First-principles data

crystal  space group  system  functional  remark  result
orthorhombic Zn3SSeTe  Imm2  +3% uniaxial deformation along [010], cell otherwise fixed  r²SCAN  -  electron effective mass 0.14 electron masses
LaFe4Al8  I4/mmm  -2.25% biaxial strain in the (001) plane, other dimensions held  r2SCAN+rVV10  doubtful  energy relative to the unstrained cell 14.53 meV/atom; mean in-plane stress, positive in tension -7.161 GPa